Calculated properties

At the r2SCAN level, the point defect Tiᵢ in polar orthorhombic ZrO₂ shows a Bader charge of the Ti atom (defect charge +4) of 2.25 e, a Bader charge of the Ti atom (defect charge +3) of 1.97 e, a Bader charge of the Ti atom (defect charge +2) of 1.68 e, a Bader charge of the Ti atom (defect charge +1) of 1.48 e and a Bader charge of the Ti atom (defect charge 0) of 1.26 e.